1. rhodium deposition on Rh(111) by thermal ALD cycles of an (EtCp)Rh(chd) dose, exposure to O2 and a final CH3OH step, doses: 10 Pa for 2 s then 100 Pa for 10 s then 100 Pa for 10 s, with 5 s purges, chd: 1,3-cyclohexadiene: a mean-field microkinetic model on r2SCAN+rVV10//rev-vdW-DF2 (worse than guessing on published processes) (remark: this model missed its lab check; the model has no sink for the precursor's carbon, so any that stays limits growth; the slab's lower magnetic state isn't used; self-limited growth, with solid C favoured) net Rh growth per cycle at 200 °C 1.3 atoms/nm²